Formula; Symmetry; System; Method; Remark; E_vac − EF [eV]
SrAuP(100); I4̄m2; 6.4 Å thick; TASK; -; 3.26
HfMoSn₂Se₈; C2/m; 2D slab, 1-layer; r2SCAN+rVV10; not the ground state; 6.03
LaIr₂GeSi(100); I4mm; 16.5 Å thick; vdW-DF3-opt2; -; 4.33
CrFeSi; F-43m; (110) surface, 5.6 Å film; r²SCAN; doubtful; 4.60
TaIr(100); Pmma; 6.9 Å thick; r²SCAN; -; 4.67
Sn₃TeSe₈; -; P substituting for Se (P_Se) (next to 3 Sn) in a sheet, substituted fraction x = 1/24; LDA; -; 5.78
LaCoAl(100); Pbcm; 11.1 Å thick; r2SCAN+rVV10; -; 2.33
AuSb; R-3m; (11-20) surface, 8.2 Å film; MVS; -; 4.66
V₂Ru; -; thin film exposing the (0001) face, ≈13-Å-thick layer, film plane {111} in the underlying cubic frame; GGA-PBEsol; -; 4.03
Ru₂CoCu(112̄0); P6̄m2; 7.8 Å thick; GGA-PBEsol; -; 4.49
Hf₄TiC₂N₃(001); Immm; 7.9 Å thick; r²SCAN; -; 3.50
TiV₂; -; thin film exposing the (101̄0) face, thickness of about 13 Å, with substitution of the outermost V by Zn; HSEsol; -; 4.04
Fe₂Sn₁₃(001); P1̄; 15.7 Å thick; r²SCAN; -; 4.40
Au8Sn; I4/mmm; (001) surface, 4.1 Å film; HSE; -; 4.97
YPt₂Ga(101̄0); P6₃/mmc; 11.3 Å thick; HSE; -; 3.65
RuIr₄Co₃(110); P4/mmm; 9.3 Å thick; r²SCAN; doubtful; 5.04